[PET-OMat-S (machine-learned potential)] MoPb2CaO6 (space group No. 12) (remark: without LO-TO splitting): highest optical phonon frequency at Γ = 719 cm⁻¹
[vdW-DF2] MgAgPdPt (space group No. 47) (remark: without LO-TO splitting): highest optical phonon frequency at Γ = 197 cm⁻¹
[rev-vdW-DF2] TaSn2Se4Te2 (space group No. 12) (remark: without LO-TO splitting): highest optical phonon frequency at Γ = 197 cm⁻¹
[GGA-PBEsol] CoPtMo2 (space group No. 25) (remark: without LO-TO splitting): highest optical phonon frequency at Γ = 251 cm⁻¹
[MACE-MPA-0+D3(BJ) (machine-learned potential)] GeCu2O4 (space group No. 15) (remark: without LO-TO splitting): highest optical phonon frequency at Γ = 662 cm⁻¹
[GGA-PBEsol] GePb8C (space group No. 160) (remark: without LO-TO splitting): highest optical phonon frequency at Γ = 430 cm⁻¹
[r²SCAN] AgTiB (space group No. 63), biaxially strained by -2.4% in the (100) plane (remark: without LO-TO splitting): highest optical phonon frequency at Γ = 925 cm⁻¹
[DFT-LDA] GeAs2Te4 (space group No. 166) (remark: without LO-TO splitting): highest optical phonon frequency at Γ = 199 cm⁻¹
[GGA-PBEsol] chalcopyrite AlGaN2 (remark: without LO-TO splitting): highest optical phonon frequency at Γ = 712 cm⁻¹
[GGA-PBEsol] MgZn3Se4 (space group Pmm2) (remark: without LO-TO splitting): highest optical phonon frequency at Γ = 302 cm⁻¹
[r²SCAN] Sn2Pb3MgS6 (space group No. 156) (remark: without LO-TO splitting): highest optical phonon frequency at Γ = 283 cm⁻¹
[GGA-PBEsol] AlCdCuSe3 (space group No. 8) (remark: without LO-TO splitting): highest optical phonon frequency at Γ = 370 cm⁻¹